DFT results

Crystal  Space group  Case  measured  Method  Theoretical Eg [eV]
BaNaSb  P4/nmm  -  -  PBEsol  0.36
BiAgCs₂Br₆ double perovskite  -  +0.5% equibiaxial strain in (001)  unstrained BiAgCs2Br6 (Fm-3m): band gap = 1.96 eV (indirect)  HLE17  2.35